{"formula": "hexagonal GaMn6Sn4Zn", "sg": "P6/mmm, no. 191", "xc": "DFT-PBEsol", "density of states within about 0.4 eV of the Fermi level [states/eV per atom]": 0.936, "spin polarisation near the Fermi level [%]": -7.52, "shear modulus (Hill average) [GPa]": 55.83, "Young's modulus (Hill average) [GPa]": 138.2, "elastic constant C11 [GPa]": 146.5, "elastic constant C12 [GPa]": 60.51}
{"formula": "Ga", "sg": "R-3m", "case": "at 1 GPa", "xc": "DFT (LDA)", "density of states within about 0.4 eV of the Fermi level [states/eV per atom]": 0.269}
{"formula": "orthorhombic CoIrMo2Ru2Si6", "sg": "Fmm2, no. 42", "case": "+3.6% shear strain between [010] and [001]", "xc": "HISS", "density of states within about 0.4 eV of the Fermi level [states/eV per atom]": 0.294, "energy relative to the unstrained cell [meV/atom]": 3.243, "shear stress [GPa]": 2.017}
{"formula": "trigonal C6Nb2Si3Ta", "sg": "P3m1, no. 156", "case": "on the lattice of TaTi2Si3C6", "xc": "MS2", "density of states within about 0.4 eV of the Fermi level [states/eV per atom]": 0.287}